1. a Si dangling bond (backed by three O) near the interface of SiO2 on Si0.75Ge0.25(110) strained to Si, 4.3 Å into the amorphous SiO2 from interface 2, total charge 0, reaction: Si-H + NH3 → Si-NH2 + H2: RPBE (remark: one path at one site in one model; an end point may not be fully relaxed; may include a change elsewhere in the stack; the path dips below its end; not checked against measurements) relative energy of the final state (zero = neutral passivated site alone + NH3 gas) 0.92 eV